DFT results

HSE03 predicts that BeCu2Cl4 [I-42m] (at 4 GPa) has a theoretical E_gap of 3.90 eV.
r2SCAN50 gives Ca3NBi [#194] a theoretical E_gap of 2.92 eV.
HSE06 hybrid DFT predicts that the Cr-Ni compound CrNi [#123] has a theoretical E_gap of 0.00 eV.
DFT-LDA gives the Ca-Mg-Cd compound CaMg2Cd2 [#139] a theoretical E_gap of 0.00 eV.
HSE06 hybrid DFT predicts that YZr4O9 [P1] (at 10 GPa) has a theoretical E_gap of 0.00 eV.
AM05 gives the yttrium indium bismuth oxide Y6InBiO2 [#225] a theoretical E_gap of 0.00 eV.
EV93 gives the Hf-Zr-Mo compound HfZrMo4 [#216] a theoretical E_gap of 0.00 eV.
DFT-LDA gives Cd4S2SeTe [#12] a theoretical E_gap of 0.00 eV.
MN15 predicts that BiSb3Se2Te4 [#160] has a theoretical E_gap of 1.29 eV.
HSE06 hybrid DFT gives the strontium nickel phosphide Sr2Ni3P4 [#115] a theoretical E_gap of 0.00 eV.
HSE06 hybrid DFT gives the strontium calcium germanide SrCa3Ge4 [#8] (-2% uniaxial strain along [100]) a theoretical E_gap of 0.00 eV.
HSE06 hybrid DFT predicts that Ba2Sr2As2O [#139] has a theoretical E_gap of 1.21 eV.
GGA-PBEsol predicts that MgHgGe2As4 [#82] has a theoretical E_gap of 0.00 eV.
HISS predicts that the sodium tantalum sulfide Na3TaS4 [#121] has a theoretical E_gap of 4.23 eV.
LAK gives Ba2Cd4P2SbAs [#107] a theoretical E_gap of 0.60 eV.
PBEsol+SOC predicts that the cadmium aluminum nitride CdAl3N [#221] has a theoretical E_gap of 0.00 eV.
DFT-LDA gives the hafnium zirconium tin sulfide HfZrSnS6 [#8] a theoretical E_gap of 0.55 eV.
r2SCAN0 gives the calcium bismuth zirconium oxide CaBi2ZrO6 [#146] (at 1.5 GPa) a theoretical E_gap of 5.28 eV.
GGA-PBEsol predicts that Mg2TiO4 [C2/m] (on the lattice of Mg2ZrO4) has a theoretical E_gap of 2.44 eV.
GGA-PBEsol gives the Mg-Zn-Zr-Rh compound MgZn3Zr4Rh4 [#107] (-2.4% uniaxial strain along [001]) a theoretical E_gap of 0.00 eV.
HSE06 hybrid DFT predicts that the titanium vanadium aluminum nitride TiVAlN [#187] has a theoretical E_gap of 0.00 eV.
SOGGA11-X gives HfPbGe2O8 [C2/m] (on the lattice of HfSnGe2O8) a theoretical E_gap of 5.26 eV.
HSE06 hybrid DFT predicts that ScGaN2 [P4/nmm] has a theoretical E_gap of 1.48 eV.
DD-r2SCANH+SOC gives the barium tin fluoride BaSnF6 [#225] (+1.6% biaxial strain in the (001) plane, other dimensions held) (remark: doubtful: the k-points may have missed a band edge, or a crossing of bands) a theoretical E_gap of 12.74 eV.